First-principles data

With BLYP, we obtain for Ba2Ti2S5O (I4/mmm) a DOS within ~0.4 eV of E_F of 0.296 states/eV per atom.
With rSCAN, we obtain for triclinic AlGa3In2As3P3 (P1, #1) (remark: doubtful: it includes the strain energy of another functional's geometry) an enthalpy of mixing ΔH_mix from the C2 end members In2Ga3AlAs6 and In2Ga3AlP6 of 4.071 meV per atom.
Calculations on the (001) surface of PtSn4 (Ccce) (12.8 Å film) with PBE (remark: doubtful: it includes the strain energy of another functional's geometry) yield a specific surface energy of 0.58 J/m².
Calculations on a two-dimensional crystal of CrTa3Te4Se4 with r2SCAN (remark: not the ground state) yield a DOS within ~0.4 eV of E_F of 0.394 states/eV per atom, a spin polarization P close to the Fermi level of 11.91 % and a largest atomic spin magnetic moment of 2.632 μ_B.
With PBEsol, we obtain for trigonal ordered Sc0.5Al0.5N (P3m1, #156) a V/N of 12.3 Å^3/atom.
Calculations on a neutral I-on-S antisite defect (I_S) (site 3 of 4) in monoclinic Sb4S4BrI3 (Pm, #6) (24-atom cell, from the pure elements) with PBEsol+D3(BJ) (remark: doubtful: it includes the strain energy of another functional's geometry) yield a defect formation enthalpy ΔH_f of 0.77 eV.
Calculations on YGa2N3 (Cmc21) with PBEsol yield an enthalpy of formation of -0.93 eV per atom.
Calculations on substitutional O on the N site (O_N) in hexagonal MoTaN2 (P63/mmc, #194) (25% O) with PBEsol yield a DOS within ~0.4 eV of E_F of 0.283 states/eV per atom.